Simulation summary

Calculations on a neutral O vacancy (next to 1 Mo) in WMoO6 (space group P4mm) (32-atom cell) with DFT (PBE) yield an average displacement of first-nearest-neighbor atoms away from the defect site of 0.529 Å and a maximum atomic displacement in the host lattice of 0.529 Å. Calculations on a neutral I-site vacancy (V_I) in matlockite-type BaFI (space group P4/nmm) (supercell size: 24 atoms) with DFT (PBEsol) yield an average displacement of first-nearest-neighbor atoms away from the defect site of -0.016 Å and a maximum atomic displacement in the host lattice of 0.077 Å.